compound; space group; method; magnetic moment [μ_B/atom]
InAl₃As₄; P4̄3m, #215; r²SCAN; 0.00
IrIn₅; Pmma, #51; r2SCAN+rVV10; 0.00